{"formula": "Ag1 Bi4 Cu1 In2", "sg": "P3m1", "xc": "PET-OMat-S (machine-learned potential)", "volume [Å³ per atom]": 28.5}
{"formula": "ordered ZnSe0.5Te0.5", "sg": "R3m", "case": "ordered R3m structure with 38% unlike-atom pairs", "xc": "r2SCAN", "formation energy per atom [eV/atom]": -0.68}